DFT results

Within rev-vdW-DF2, adsorbed CH3 on Ru(0001) bearing 1.3 preadsorbed 1,5-cyclooctadiene (cod) molecules per nm² (1.59 nm² cell, cod: 1,5-cyclooctadiene) (remark: this method missed its lab check on clean surfaces; the clean surface's cell may differ in width) is found to have a weakening of adsorption relative to the clean surface (positive if weaker) of 0.26 eV.
(CH3)3CNH2 adsorbed on Mo(110) precovered with 1.1 PhMe per nm² (surface cell area 1.75 nm²) was studied in RPBE//rev-vdW-DF2 (remark: the same calculation in rev-vdW-DF2 missed its lab check on clean surfaces; the clean surface's cell may differ in width), where its weakening of adsorption relative to the clean surface (positive if weaker) equals 0.20 eV.